DFT results

According to DFT (PBE), the neutral V$_{Li}$ defect in K$_{4}$Li$_{2}$AsP in Amm2, #38 (biaxial ε$_{∥}$ = -3%, (001) plane in the ordered lattice's basis, cell size 32 atoms, μ$_{i}$ at pure-element values) has an E$_{form}$ of 1.59 eV.
According to MACE-MPA-0 (machine-learned potential), the neutral V$_{Ge}$ defect in germanium nitride in I$\bar{4}$3d, #220 (28-atom supercell, N-rich conditions) has an E$_{form}$ of 7.72 eV.
At the vdW-DF-cx level, the neutral O$_{i}$ defect in TiSnS$_{3}$Se in P3m1, #156 (24-atom cell, chemical potentials of the pure elements) (remark: doubtful: it includes the strain energy of another functional's geometry) shows an E$_{form}$ of -1.44 eV.
At the PW91 level, a neutral Ga vacancy (4-fold site) in Mg2Ga3AlO8 in Imm2 (28-atom cell, from the pure elements) (remark: doubtful: it includes the strain energy of another functional's geometry) shows an E$_{form}$ of 9.66 eV.